Computed values

HSE06 predicts that Ga on As's site next to Si on As's site in zinc-blende GaAs (F-43m) (charge 0, spin 1/2, about C1 symmetry, nucleus: As with 4 Ga at 2.45 to 2.47 Å, 4.04 Å from the atom with the most spin) (remark: sensitive to the k-mesh) has an eQV_zz/h at the ⁷⁵As nucleus of 16.6 MHz, an asymmetry parameter of the electric-field-gradient (EFG) tensor of 0.74, a Voronoi atomic spin population ρ of 0.059 electrons, an atomic s spin population ρs (PAW sphere) of 0.002 electrons, a local p-channel spin population (PAW-sphere projection) of 0.033 electrons and a d-orbital spin population in the atom's PAW sphere of 0.001 electrons.

binary-encounter-Bethe (BEB) theory on Hartree-Fock orbitals with an ωB97M-V threshold gives gaseous SbH(NEtMe)2 (name: bis(ethylmethylamido)hydridoantimony) (remark: not checked against measurements) a rate coefficient for ionization by electron impact (Maxwell–Boltzmann distribution, k_BT_e = 2 eV) of 9.2e-16 m³/s, a rate coefficient for ionization by electron impact (Maxwell–Boltzmann distribution, k_BT_e = 3 eV) of 6.1e-15 m³/s, a rate coefficient for ionization by electron impact (Maxwell–Boltzmann distribution, k_BT_e = 5 eV) of 3.6e-14 m³/s and a rate coefficient for ionization by electron impact (Maxwell–Boltzmann distribution, k_BT_e = 10 eV) of 1.8e-13 m³/s.

r2SCAN+rVV10 with HSE06 band edges gives La incorporated on the Mo sublattice (La_Mo) in hexagonal MoTe2 (remark: this method missed its lab check) a most positive stable charge of 0.00 e.

LAK on r2SCAN geometries gives an O atom (neighbours Zn at 1.91 Å (which has 4 O), Zn at 1.99 Å (4 O), In at 2.09 Å (5 O), Zn at 2.13 Å (6 O); 3.18 Å from the defect) at an O vacancy holding one H (charge +1; as H on metal; the missing O was bonded to 1 In and 3 Zn; nearest metals Zn at 2.0 Å, In at 2.2 Å, Zn at 2.3 Å, In at 3.0 Å and Zn at 3.1 Å) in amorphous In-Zn mixed oxide with a molar In-to-Zn ratio of 1:1 (remark: such values missed their lab check; a learned potential made the glass; includes a lasting rearrangement of the glass; the sign means little, as η is near 1) a ¹⁷O quadrupole coupling C_Q (eQV_zz/h) of 1.58 MHz and an EFG tensor asymmetry of 0.87.

RPBE//r2SCAN+rVV10 predicts that the Ru(10-10) surface carrying 6.5 adsorbed chlorine atoms per nm², with no termination before adsorption (0.92 nm² supercell) (remark: r2SCAN+rVV10 missed its lab check on level shifts; r2SCAN+rVV10's magnetism here may be an artefact) has a surface work function of 4.85 eV and a Δφ vs. the unmodified surface of 0.28 eV.

LAK on r2SCAN geometries gives SiGe:V (F-43m, [V] = 1.5×10²¹ cm⁻³, 6.25% of the Si sublattice) (ordered alloy phase, periodic dopants in the neutral charge state, undoped r2SCAN lattice vectors, spin-orbit effects omitted) (remark: not checked against measurements) a doping-induced valence band edge shift (aligned at the host cores) of -0.106 eV, a retained spectral weight at the valence band maximum (VBM) of 80 %, a percentage contribution of vanadium to the valence band maximum (VBM) of 20 %, a valence band edge spin splitting (minority minus majority) of 0.301 eV, a CBM shift upon doping, with host-core alignment of 0.055 eV and a remaining spectral weight at the bottom of the conduction band of 57 %.

HSE06+D3(BJ) gives F at an N vacancy near the interface of hexagonal BN with monolayer WSe2 (1.9 Å into the h-BN from interface 1) (remark: one site in one model; its depth differs with its charge) a net spin magnetic moment in charge state 0 of 0.00 μB, a length of the shortest bond formed by the F atom, with B, charge state 0 of 1.347 angstrom and an IAO-based partial atomic charge on F at total charge 0 of -0.35 e.

HSE06 gives the Sc-F pair (Sc_Mg–F_O) in B1 MgO (charge 0, spin 1, about Cs symmetry, nucleus: F with 3 Mg at 1.95 to 1.98 Å and 1 Sc at 2.34 Å, part of the defect, 2.34 Å from the atom with the most spin) (remark: the ground state is unsure; in a test radical the isotropic part was over 25% off the all-electron value) a ¹⁹F isotropic hyperfine interaction A_iso of 675 MHz and a ¹⁹F dipolar hyperfine coupling T (A∥ = A_iso + 2T) of 30.2 MHz.